First-principles data

| Crystal | Symmetry | Functional | Result |
|---|---|---|---|
| La8FeIn2 | C2/m | r2SCAN | mean net atomic charge of La from Bader analysis 0.66 e; mean net atomic charge of Fe from Bader analysis -1.66 e; mean net atomic charge of In from Bader analysis -1.79 e |
| Ag$_2$PdIrBa$_6$ | #146 | r2SCAN | mean net atomic charge of Ba from Bader analysis 1.04 e; mean net atomic charge of Ir from Bader analysis -2.00 e; mean net atomic charge of Pd from Bader analysis -1.57 e; mean net atomic charge of Ag from Bader analysis -1.34 e |
| Sr2CrUO6 | P21/c | r2SCAN+U | mean net atomic charge of Sr from Bader analysis 1.62 e; mean net atomic charge of Cr from Bader analysis 1.89 e; mean net atomic charge of U from Bader analysis 2.72 e; mean net atomic charge of O from Bader analysis -1.31 e |
| Ni$_4$NaS$_2$ | #65 | r2SCAN | mean net atomic charge of Na from Bader analysis 0.88 e; mean net atomic charge of Ni from Bader analysis 0.21 e; mean net atomic charge of S from Bader analysis -0.87 e |
| ordered Mg$_{0.5}$Hg$_{0.5}$Te | #115 | r2SCAN+rVV10 | mean net atomic charge of Mg from Bader analysis 1.60 e; mean net atomic charge of Hg from Bader analysis 0.19 e; mean net atomic charge of Te from Bader analysis -0.90 e |
| MgZrRhCu | F-43m | r2SCAN | mean net atomic charge of Mg from Bader analysis 1.57 e; mean net atomic charge of Zr from Bader analysis 1.54 e; mean net atomic charge of Rh from Bader analysis -2.06 e; mean net atomic charge of Cu from Bader analysis -1.06 e |
| Sc4CTe2S | P2/m | r2SCAN | mean net atomic charge of Sc from Bader analysis 1.63 e; mean net atomic charge of C from Bader analysis -2.35 e; mean net atomic charge of Te from Bader analysis -1.27 e; mean net atomic charge of S from Bader analysis -1.61 e |
| Sc$_2$CaS$_3$ | #164 | r2SCAN | mean net atomic charge of Ca from Bader analysis 1.46 e; mean net atomic charge of Sc from Bader analysis 1.64 e; mean net atomic charge of S from Bader analysis -1.58 e |
| Ga$_3$RhNb$_2$ | #194 | r2SCAN | mean net atomic charge of Nb from Bader analysis 0.79 e; mean net atomic charge of Rh from Bader analysis -1.21 e; mean net atomic charge of Ga from Bader analysis -0.13 e |
| Ru$_3$Rb$_8$O$_8$ | #12 | r2SCAN+rVV10 | mean net atomic charge of Rb from Bader analysis 0.81 e; mean net atomic charge of Ru from Bader analysis 0.80 e; mean net atomic charge of O from Bader analysis -1.11 e |
| potassium dichloroargentate | #63 | r2SCAN+rVV10 | mean net atomic charge of K from Bader analysis 0.86 e; mean net atomic charge of Ag from Bader analysis 0.55 e; mean net atomic charge of Cl from Bader analysis -0.71 e |
| FeMg$_{10}$O$_{11}$ | #2 | r2SCAN+U | mean net atomic charge of Mg from Bader analysis 1.74 e; mean net atomic charge of Fe from Bader analysis 1.39 e; mean net atomic charge of O from Bader analysis -1.71 e |
| TiTaC | C2/m | r2SCAN | mean net atomic charge of Ti from Bader analysis 1.37 e; mean net atomic charge of Ta from Bader analysis 0.64 e; mean net atomic charge of C from Bader analysis -2.01 e |
| Al$_5$IrSc$_6$ | #65 | r2SCAN | mean net atomic charge of Sc from Bader analysis 1.38 e; mean net atomic charge of Ir from Bader analysis -2.67 e; mean net atomic charge of Al from Bader analysis -1.12 e |
| V$_5$Tl$_3$O$_{14}$ | #157 | r2SCAN | mean net atomic charge of Tl from Bader analysis 0.87 e; mean net atomic charge of V from Bader analysis 2.29 e; mean net atomic charge of O from Bader analysis -1.00 e |
| Rb$_2$TeSe$_2$ | #44 | r2SCAN+rVV10 | mean net atomic charge of Rb from Bader analysis 0.79 e; mean net atomic charge of Te from Bader analysis 0.24 e; mean net atomic charge of Se from Bader analysis -0.90 e |